Simulation summary

formula, case, theory, remark, result
amorphous SiO₂ surface with an OH density of 4.1 nm⁻², "reaction O-SiH(NMe2)2* + H2O → O-SiH(NMe2)(OH)* + HNMe2 (co-reactant's ligand exchange; following O-H* + SiH(NMe2)3 → O-SiH(NMe2)2* + HNMe2; the grafted Si is bonded to one O of the surface), lateral cell area of 1.45 nm²", RPBE//r2SCAN+rVV10, r2SCAN+rVV10 missed its lab check on barriers; a higher saddle may lie on the way; one patch of a glass that a learned potential made, activation energy (largest minimum-to-saddle rise) 0.45 eV; ΔETS with reactants at infinite separation as reference 0.35 eV
"Ge(110), with one H on each top Ge atom", "etch step (*Ge)(*GeH)2Ge(OH) + HF(g) → (*GeH)2GeF(OH) + *GeH (HF breaking the Ge-Ge back bond), 1.36 nm² cell", rev-vdW-DF2//r2SCAN+rVV10, r2SCAN+rVV10 missed its lab check on barriers, Ea (from the adsorbed state) 1.72 eV; saddle-point energy relative to the separated-reactant asymptote 1.20 eV; activation energy of the reverse reaction 1.21 eV